| compound | space group | system | functional | remark | result |
|---|---|---|---|---|---|
| 3C-SiC | F-43m | K on C's site | r2SCAN with HSE06 band edges | an unsure finite-size correction | zero-phonon energy for hole capture at a centre of charge +2 1.30 eV; relaxation energy for hole capture in charge state +2 0.22 eV; average phonon energy for hole capture in charge state +2 77 meV; lower bound to the Huang-Rhys S factor for hole capture at a centre in charge state +2 2.8; crossing-point barrier for nonradiative multiphonon hole capture by the center in charge state +2 1.34 eV; 300 K emission peak width (FWHM) for capture of a VBM hole by the +2 charge state 0.32 eV |
| diamond (carbon) | - | point defect Re<sub>C</sub> | r2SCAN with HSE06 band edges | not converged with the cell's size | zero-phonon energy for hole capture at a centre of charge -1 3.28 eV; relaxation energy for hole capture in charge state -1 0.05 eV; 300 K emission peak width (FWHM) for capture of a VBM hole by the -1 charge state 0.11 eV |